First-principles data

Cr2Ga3Si (P4mm) was studied in DFT (r2SCAN), where its ΔHf equals -0.05 eV per atom. HfFeGaH (P4/nmm) was studied in DFT-PBEsol, where its net magnetization equals 0.51 μ_B/atom. Mg4SnO5 (P4mm) was studied in r2SCAN+rVV10, where its volume equals 10.8 Å3/atom. LiCa2Mn2P3 (Cmcm) was studied in DFT (r2SCAN), where its theoretical direct band gap equals 0.86 eV.